We ran PBEsol on HSE06 geometries on interstitial H next to interstitial H in 4H-SiC [P63mc] (4H polytype, charge -1, spin 1/2, about C1 symmetry, nucleus: C with 4 Si at 1.86 to 1.90 Å and 1 H at 2.00 Å, 2.0 Å from the atom with the most spin) (remark: this charge is never the stable one) and found that its ¹³C isotropic hyperfine parameter a_iso is 16.9 MHz, its b(¹³C) (where A∥ = a + 2b) is 6.18 MHz and its site spin magnetisation (Voronoi-cell integration) is 0.059 electrons.
When the gas-phase dissociation ZnEt(OSiH3) → Zn(OSiH3) + C2H5 is calculated with CCSD(T)//ωB97X-D3(BJ) (remark: not checked against measurements), the D_0 is 3.14 eV.
We ran ωB97M-V/SMD//B3LYP-D4 on the aqueous cleavage of the Si-O bond of Si(CH2Cl)(OH)2-OSiH3 (a cluster model of a low-k film or a silane's monolayer) by HF (3 further explicit waters, etchant at 1 mol/L, associative path) (remark: this method missed its lab check; the change with temperature is unreliable) and found that its largest free energy barrier at 80 °C measured from the reactants or any preceding minimum is 65.8 kJ/mol and its log₁₀(k_TST/s⁻¹) per bond (80 °C, [etchant] = 1 M) is 3.1.
We ran PBEsol on r2SCAN+rVV10 geometries on SrTiO3 crystallized in a perovskite lattice ((111) film at -0.5% biaxial strain, space group P-1, pseudocubic axes a ≤ b ≤ c) (remark: not checked against measurements; its symmetry isn't settled) and found that its site-averaged aa component of the O Born effective charge tensor is -3.27 e, its mean Born charge of oxygen in the b direction is -3.28 e and its mean oxygen Born dynamical charge along c is -3.29 e.
We ran r2SCAN+rVV10//rev-vdW-DF2 on CC(O)C(O)O_ads on copper (111) (remark: the same calculation in rev-vdW-DF2 missed its lab check) and found that its reaction energy to form it from the gases CH4, H2O and H2 is 7.52 eV.
We ran HSE06-D3(BJ)//r2SCAN+rVV10 with a ωB97M-V cluster correction on the reaction SiH2I2(g) → SiH2I* + I* (dissociative adsorption) at the two atoms of one dimer (bare Ge and bare Ge) on 2×1-reconstructed Ge(001), otherwise H-terminated (2.56 nm² cell) (remark: r2SCAN+rVV10 missed its lab check on barriers) and found that its surface reaction barrier from the adsorbed reactant, E_act is 0.29 eV, its transition state energy with respect to the isolated reactants is -0.54 eV, its backward reaction barrier is 1.79 eV and its overall energy barrier (largest rise from any state to a later one) is 0.29 eV.
We ran LDA on TiO2 in the α-PbO2 structure with 2 Ti replaced by Lu and 1 oxygen vacancy in a cell of 8 formula units (lowest arrangement found, stress-free) (remark: the same calculation in r2SCAN+rVV10 missed its lab check; the α-PbO2-type cell is probably only metastable; the α-PbO2-type cell is partly reconstructed; these methods wrongly put other TiO2 phases below rutile; the α-PbO2-type cell's phonons weren't tested) and found that its ΔE_tot w.r.t. the rutile-type phase is -95.4 meV per formula unit.
We ran B3LYP-D4/C-PCM on TS1 for Si–N bond cleavage in Si(NH2)2F–NHSiH3 (silicon nitride cluster model) by HF2⁻ in water (3 further explicit waters, etchant at 1 mol/L, associative path; at this point: Si-F forms) and found that its Si–N distance to the leaving group is 1.687 angstrom, its magnitude of the imaginary wavenumber is 83 1/cm, its interatomic distance r(Si-F) for the developing bond is 2.679 angstrom and its angle between the forming bond and the leaving-group bond is 81 degrees.